First-principles data

r2SCAN+rVV10 predicts that a surface Si atom (bonded to 3 Co and 3 Si, and to Cl and Mo of the adsorbate; 0.2 Å below the adsorbate-free surface's top heavy atom) beside intact adsorbed MoCl5 on bare CoSi2(111), ending in a Si-Co-Si trilayer (coverage 0.91 per nm²) (remark: at best metastable, as a reacted form is lower) has a shortest Si–Co bond of 2.16 angstrom, a Si-Co bond length (max) of 2.24 angstrom, a smallest bond length d(Si–Si) of 2.49 angstrom, a longest Si–Si bond of 2.54 angstrom, a Si–Cl bond length to the adsorbate of 2.41 angstrom and a Si–Mo bond length to the adsorbate of 2.62 angstrom. HSE06 on r2SCAN geometries gives hexagonal InN (indium(III) nitride) (space group No. 186) (B4 structure, fully relaxed (pure) shear in the (0001)[1-100] system) (remark: on a coarse k-mesh that may miss the band edges) a bandgap at the r2SCAN peak stress of 0.19 eV. harmonic transition-state theory on rev-vdW-DF2 predicts that the reaction Ru(PhEt)(chd)* → Ru(chd)* + PhEt* on Ru(10-15) precovered with 5.9 CO per nm² (1.69 nm² cell, PhEt: ethylbenzene, chd: 1,3-cyclohexadiene) (remark: this method missed its lab check on clean surfaces' barriers; may be too fast, as any rise to the separated fragments isn't counted) has a log10 of the reactive uptake coefficient at 300 °C, excluding site blocking by the layer of 0.0. r2SCAN+rVV10//rev-vdW-DF2 gives the elementary step Si2H6* + I* → SiH3SiH2* + HI* on HfSi(210) with Si termination (b < c < a setting) (remark: the same calculation in rev-vdW-DF2 missed its lab check; an adsorbate has partly split; the barrier may be too low, as DFT didn't follow the whole path; the barrier may be far too high, as the path may not begin at the reactant's lowest pose) an activation barrier with respect to the separately adsorbed reactants of 1.95 eV. optB86b-vdW on r2SCAN geometries predicts that Pd impurity in cubic AlMo3 (space group No. 223) (chemical-potential range limited by precipitation of the pure elements or by vacancies forming spontaneously, without other compounds as competing phases) (remark: the same calculation in r2SCAN missed its lab check; this route is in doubt) has an activation energy for Mo-vacancy-mediated diffusion at equilibrium under Mo-rich conditions, referenced to the most stable site of 6.03 eV and an equilibrium activation energy for diffusion by the Mo vacancy mechanism, relative to its most stable site (Al-rich limit) of 5.21 eV. r2SCAN with HSE06 band edges gives the Au_Li defect in rhombohedral LN (space group No. 161) (remark: such peaks were too low in GaN) an emission peak energy for radiative hole capture in charge state +1 of 1.42 eV. LAK with a full core hole on r2SCAN geometries predicts that an O atom (neighbours Ga at 1.88 Å (which has 4 O), In at 2.10 Å (6 O), In at 2.25 Å (5 O), Zn at 2.44 Å (5 O); 3.33 Å from the defect) at an O vacancy (charge +2; the missing O was bonded to 3 In and 1 Ga; nearest metals Ga at 2.0 Å, In at 2.3 Å, In at 2.4 Å, In at 2.9 Å and In at 3.5 Å) in In-Ga-Zn oxide (amorphous, 10:1:1 metal atomic ratio) (broadened by 1 eV, energy scale aligned to the experimental peak of ZnO) (remark: not checked against measurements; a learned potential made the glass; includes a lasting rearrangement of the glass) has an O K-edge XAS peak cross-section (1st of 3 peaks) of 0.90 Mb, a X-ray absorption cross-section σ at the 2nd of 3 O K-edge peaks of 0.89 Mb and an O K-edge absorption cross section at the 3rd of 3 peaks of 0.94 Mb. DD-PBE0 on HSE06 geometries gives a Li_Ga-H_i pair in GaN (gallium(III) nitride) (charge +1, spin 1, about Cs symmetry, nucleus: Ga with 4 N at 1.91 to 1.99 Å and 1 Li at 2.59 Å, 1.99 Å from the atom with the most spin, mean of 2 alike) (remark: the isotropic part lacks core polarization) a ⁶⁹Ga isotropic hyperfine coupling of -48.9 MHz and a Ga-69 dipolar hyperfine constant A_dip (A∥ = A_iso + 2A_dip) of 1.47 MHz. r2SCAN predicts that manganese at the coincidence-lattice interface of copper (111) with the oxygen-terminated (0001) face of α-phase Al2O3 (A = 0.72 nm² per solute, coincidence lattice of 13:4 surface meshes, azimuthal rotation 13.9°, Al2O3 strained by -4.2% and -4.2%) (remark: not checked against measurements; an idealized interface, with no sites tried inside the Al2O3; a lower, rearranged form isn't counted; the host has moments that may be an artifact) has a lowest segregation energy, referenced to a substitutional site in bulk Cu (negative values favour segregation) of -2.35 eV. r2SCAN with a full core hole gives an O atom (neighbours Ga at 1.88 Å (which has 5 O), In at 2.06 Å (6 O), In at 2.17 Å (6 O); 3.12 Å from the defect) at an O vacancy (charge 0; the missing O was bonded to 3 Ga; nearest metals Ga at 1.5 Å, Ga at 1.5 Å, Ga at 2.4 Å, Ga at 3.0 Å and Ga at 3.0 Å) in amorphous indium-gallium oxide (1:2 In:Ga) (broadened by 1 eV, energy scale aligned to the experimental peak of ZnO) (remark: not checked against measurements; a learned potential made the glass) an O K-edge XAS peak cross-section (1st of 5 peaks) of 0.81 Mb, a X-ray absorption cross-section σ at the 2nd of 5 O K-edge peaks of 0.89 Mb, an O K-edge absorption cross section at the 3rd of 5 peaks of 0.77 Mb, an O K-edge XAS peak cross-section (peak 4 of 5) of 0.59 Mb and an O K-edge XAS peak cross-section (peak 5 of 5) of 0.53 Mb. r2SCAN predicts that polar o-Hf0.5Zr0.5O2 co-doped with cation-site Al (6.25%) and anion-site Cl (3.12%) (at zero stress, one Hf15Zr15Al2O62Cl2 SQS realization, spatially uniform switching, roles of polar and spacer layers exchanged) (remark: the same calculation in r2SCAN+rVV10 missed its lab check; real films switch at far lower fields) has an intrinsic coercive field for forward switching, from the steepest slope of the energy path of 8.8 MV/cm and an intrinsic coercive field from the maximum slope of the switching path, backward of 3.0 MV/cm. rev-vdW-DF2 on r2SCAN+rVV10 geometries predicts that one N atom on free-standing monolayer h-BN with a four-atom hole (one N and its three neighbours) whose 6 rim atoms each carry one H (where the atom lands) (remark: bonds of the sheet break open) has a M_tot (spin) of 1 Bohr magnetons. r2SCAN ΔSCF gives an In atom (with a share of the trapped electrons; neighbours O at 2.11, 2.17 and 2.19 Å; nearest metal In at 2.80 Å; 3.25 Å from the defect) at interstitial H (charge -1; as a hydroxyl; nearest metals In at 2.6 Å, In at 2.6 Å, In at 3.0 Å, In at 3.0 Å and Ga at 3.2 Å) in amorphous indium-gallium oxide (3:1 In:Ga) (remark: not checked against measurements; a learned potential made the glass; it may ionize in a larger cell; metals trap two of the electrons, and in HSE06 such forms are almost never as stable as charge +1; includes a lasting rearrangement of the glass; without the cell's charged background, about 0.2 eV higher per unit of positive charge) an In 3d XPS binding energy shift vs. the mean over In atoms in the defect-free film of -0.46 eV. HSE06 on r2SCAN geometries gives an O atom (bonded to 1 In, 1 Ga and 2 Zn; 3.39 Å from the defect) at interstitial H (charge +1; as a hydroxyl; nearest metals In at 2.4 Å, Zn at 2.5 Å, In at 2.6 Å, In at 2.7 Å and In at 3.0 Å) in In-Ga-Zn oxide (amorphous, 5:1:6 metal atomic ratio) (remark: such values missed their lab check; a learned potential made the glass; the sign means little, as η is near 1) a ¹⁷O NMR quadrupolar coupling parameter C_Q of 3.58 MHz. harmonic transition-state theory on optB88-vdW//rev-vdW-DF2 predicts that the reaction N2O* → NO* + N* on Mo(110) precovered with 2.3 (EtCp) per nm² (1.75 nm² cell) (remark: the same calculation in rev-vdW-DF2 missed its lab check on clean surfaces' barriers) has a log10(k_rev/s⁻¹) at 300 °C, per site at unit coverages of -6.0 and a log10 of the reactive uptake coefficient at 300 °C, excluding site blocking by the layer of 0.0. HSE06 gives a Mg_Al-Zr_Al pair in AlN (aluminum nitride) (charge -1, spin 1/2, about Cs symmetry, nucleus: Al with 4 N at 1.84 to 1.90 Å, 3.25 Å from the atom with the most spin, mean of 2 alike) a ²⁷Al quadrupolar coupling constant of 2.89 MHz, an EFG asymmetry parameter η of 0.88, a local spin population from Voronoi analysis of 0.007 electrons, a spin-up minus spin-down s occupation in the atom's PAW sphere of 0.002 electrons, a site-projected net spin of p character (PAW sphere) of 0.002 electrons and a d-orbital spin population in the atom's PAW sphere of 0.001 electrons. r2SCAN+rVV10 predicts that atomic fluorine adsorbed on suspended monolayer 2H-WS2 subjected to 2% equibiaxial tension has a charge state with the lowest formation energy at midgap EF of 0.00 e. transition-state theory with Eckart tunneling on ωB97M-V//ωB97X-D3(BJ) predicts that the silyl-transfer reaction ScBr3 + Si2Cl6 → Sc(SiCl3)Br2 + SiBrCl3 in the gas phase (remark: not checked against measurements) has a log10 of the high-pressure-limit rate constant (cm³ molecule⁻¹ s⁻¹) at 100 °C of -26.3, a log10 of the high-pressure-limit rate constant (cm³ molecule⁻¹ s⁻¹) at 200 °C of -24.1, a log10 of the high-pressure-limit rate constant (cm³ molecule⁻¹ s⁻¹) at 300 °C of -22.6 and a log10 of the high-pressure-limit rate constant (cm³ molecule⁻¹ s⁻¹) at 400 °C of -21.5. optB88-vdW//rev-vdW-DF2 gives the surface step Al(C2H5)I2* → AlI2* + C2H5* on Al-terminated ZrAl3(110) with the D0₂₃ structure (remark: the same calculation in rev-vdW-DF2 missed its lab check; the saddle has no imaginary mode on a rigid slab) an activation barrier relative to the adsorbed reactant of 0.25 eV and an Ea,app (from the gas-phase reactant) of -1.93 eV. r2SCAN+rVV10 gives the ligand transfer F* + Zn(acac)2 → acac* + ZnF(acac), which hands acac to a top La atom (originally bonded to 9 F) on LaF3 (0001) surface (1.33 nm² supercell) (remark: this method missed its lab check on barriers; a higher saddle may lie on the way; a lower path may exist) a ΔE‡ relative to the adsorbed state of 1.04 eV, a transition-state energy relative to the separated reactants of -0.96 eV, an Ea,rev (from the adsorbed products) of 0.19 eV and an overall barrier including desorption (largest rise from any state to a later one) of 2.74 eV. HSE06 on r2SCAN geometries gives an excess La atom in non-crystalline GeO2 (total charge +2, EF halfway between the band edges, sample mean over cells with the metal at each cell's lowest-energy site) (remark: not checked against measurements; a learned potential made the glass) an incorporation energy relative to an isolated La atom of -9.68 eV. RPBE//rev-vdW-DF2 gives the reaction IrH(PF3)4* → Ir(PF3)4* + H* on Ir(111) precovered with 5.6 NH per nm² (1.61 nm² cell) (remark: the layer has a lower arrangement that the search missed; the search may have missed a lower arrangement of the layer) an Ea,app (from the gas-phase reactant) of 1.16 eV. HSE06-D3(BJ)//r2SCAN+rVV10 with a CCSD(T) cluster correction gives the etch step (*N)2Si(OH)2 + H2O(g) → (*N)Si(OH)3 + *NH (H2O breaking the Si-N back bond; once the site has reacted with 1 H2O) on NH2/NH-terminated β-Si3N4(10-10) (4.5 NH2/nm², 4.5 NH/nm²) (cell area 1.32 nm²) (remark: not checked against measurements) an adsorption energy E_ads before reaction (negative = exothermic) of -0.60 eV and an E(product) − E(separated reactants) of -0.17 eV. rev-vdW-DF2 gives the band of the Si-O stretch of OH bonded to Hf and Si (mixed with the Hf-O stretch of O bonded to Hf and La; one mode per cell) at the reacting site after the step La-O-H* + HfCl4 → La-O-HfCl3* + HCl (earlier: LaCp3 binds at O-H and loses Cp as CpH, then H2O replaces the grafted group's Cp with OH, releasing CpH (twice)) on SiO2(101) (α-cristobalite, 4.9 single silanols/nm²) (1.6 nm² surface cell) (remark: the product may have lower forms) an average length of the bonds undergoing the stretching vibration of 1.689 angstrom. r2SCAN gives carbon substituting for hafnium near the interface of amorphous HfO2 on amorphous InGaZn4O7 (1.2 Å into the amorphous HfO2 from interface 1, at a site bonded to 5 O, Fermi level at the VBM of amorphous InGaZn4O7, against graphite and hcp Hf) (remark: one site in one model; not checked against measurements) a ΔEf, charge state 0 of 7.18 eV. ωB97X-D3(BJ) gives the gas-phase protolysis Ta(CH3O)I4 + CH3OH → Ta(CH3O)2I3 + HI an interatomic distance R(Ta-O) of the newly created bond in the first product of 1.86 angstrom, a MBO(Ta–O) for the new bond in the first product of 1.22, a Hirshfeld partial charge on the Ta atom of the first product of 0.53 e, a d(H–I) of the new bond in the second product of 1.61 angstrom and a Mayer bond order of the new H-I bond in the second product of 0.99. HSE06 on r2SCAN geometries gives an O atom (bonded to 5 Zn; 3.83 Å from the defect) at an O vacancy holding one H (charge -1; as H on metal; the missing O was bonded to 4 Zn; nearest metals Zn at 1.6 Å, Zn at 1.8 Å, Zn at 1.8 Å, Zn at 2.5 Å and Zn at 3.4 Å) in amorphous gallium-zinc oxide (1:5 Ga:Zn) (remark: such values missed their lab check; a learned potential made the glass; metals trap two of the electrons, and in HSE06 such forms are almost never as stable as charge +1) a ¹⁷O NMR quadrupolar coupling parameter C_Q of -1.89 MHz. r2SCAN+rVV10 predicts that 2H-MoTe2:As (P63/mmc, [As] = 4.1×10²⁰ cm⁻³, 1.56% of Te sites) (layered bulk, q = 0 dopants in a periodic supercell, cell fixed at the host r2SCAN+rVV10 lattice, dopant site 3m) (remark: not checked against measurements) has an average distance from As to its nearest neighbors of 2.533 angstrom, an As off-centering distance of 0.23 angstrom, a magnetic moment per impurity atom of 0.39 Bohr magnetons and an average first-shell distance around the replaced atom in the undoped lattice of 2.722 angstrom. HISS gives Mg on Ga's site with added H near the interface of Si3N4 on the polar faces of GaN (interface 1 (Si3N4 on Ga-polar GaN(0001)), 5.9 Å into the GaN) (remark: one site in one model; not checked against measurements) a passivation energy referenced to molecular H2 (negative = exothermic, EF at mid-gap of GaN) of -0.10 eV. PBEsol ΔSCF on r2SCAN+rVV10 geometries gives a Hf atom (bonded to 4 I, and to N of the surface) of intact adsorbed HfI4 on clean cubic TaN(100) in a distorted geometry (coverage 0.65 × 10¹⁴ cm⁻²) (remark: its lab check passed, but had no case like this; the thin slab distorts; the surface is metastable, as it has a lower form; the slab is probably too thin, so it may be 0.4 eV off; its calibration, in a metal, may not carry over; less sure for a transition metal in a compound) a Hf 4f7/2 BE (vs. EF, one-point calibration to experiment) of 15.26 eV. PBEsol gives the band of the bend of SiH bonded to three Si (mixed with the bend of SiH bonded to Ge and two Si; 2 modes per cell) at the reacting site before the step H* + H* → H2(g) (at the two atoms of one dimer (Si-H and Si-H)) on otherwise clean Si0.75Ge0.25(001)-2×1 (2.4 nm² surface cell) (remark: not checked against measurements) an infrared intensity per cell for polarization perpendicular to the surface of 0.0 km/mol. r2SCAN on HSE06 geometries gives the Se_C defect in 4H-silicon carbide (space group No. 186) (4H polytype, charge +1, spin 1/2, on the hexagonal site of C, about Cs symmetry, nucleus: Si with 4 C at 1.88 to 1.90 Å, 2.68 Å from the atom with the most spin) (remark: the isotropic part lacks core polarization) an isotropic hyperfine constant a(²⁹Si) of 5.20 MHz and an anisotropic part b of the silicon-29 hyperfine interaction (where A∥ = a + 2b) of -1.91 MHz.